First-principles data

| Formula | Symmetry | Theory | Absorption of a small sphere in water (400 to 700 nm) [μm²/μm³] | Absorption of a small sphere in water (700 to 1350 nm) [μm²/μm³] |
|---|---|---|---|---|
| Pd6SbTe2 | I4mm | r²SCAN | 25 | 5.2 |
| Mg8Ga3Sn2 | Cmmm, orthorhombic | r²SCAN | 9.1 | 3.2 |
| CaMgIn4 | Immm, orthorhombic | r²SCAN | 9.1 | 3.6 |
| Ta2RhPt6 | C2/m, monoclinic | r²SCAN | 9.3 | 3.1 |
| GaBi2 | P6/mmm, hexagonal | r2SCAN+rVV10 | 11 | 2.3 |
| Fe2CrAl | P4/mmm, tetragonal | r²SCAN | 11 | 4.3 |
| ZnAl2 | Pnma | r²SCAN | 3.8 | 1.3 |
| beta-MoGe2 | I4/mmm, tetragonal | r²SCAN | 4.3 | 0.82 |
| BaLaSn3 | Cmcm, orthorhombic | r²SCAN | 13 | 6.5 |
| Ca3CuAl3Sn2 | P-62m | r²SCAN | 16 | 4.3 |
| Ta6Mo2Rh | C2/m, monoclinic | r²SCAN | 9.9 | 3.5 |
| Sc3N2 | P-3m1, trigonal | r²SCAN | 29 | 8.6 |
| TiTa5W6 | Immm, orthorhombic | r²SCAN | 14 | 4.8 |
| Ag5Zn2Sn | Immm, orthorhombic | r²SCAN | 12 | 2.4 |
| TiVCAs | P63mc, hexagonal | r²SCAN | 14 | 4.5 |
| Ag2SnSb | C2/m, monoclinic | r²SCAN | 12 | 3.8 |
| TiRh5Zn2 | I4/mmm, tetragonal | r²SCAN | 8.1 | 2.9 |
| Y2PtSe | Cmcm, orthorhombic | r²SCAN | 18 | 13 |
| SnN2Te2 | C2/m, monoclinic | r2SCAN+rVV10 | 7.7 | 1.5 |
| TmPdZn | P-62m | r²SCAN | 24 | 4.6 |
| HfCu6Zn6 | Immm, orthorhombic | r²SCAN | 22 | 2.8 |
| SrPdIn4 | Cmcm | r²SCAN | 17 | 3.5 |
| PdAu | Pm-3m, cubic | r²SCAN | 22 | 4.9 |
| MgPdPt3 | P21/m, monoclinic | r²SCAN | 12 | 3.4 |